DFT results

Within PBE, Ta2OsB2 (P4/mnc) is found to have a magnetic moment per atom of 0.00 μB per atom.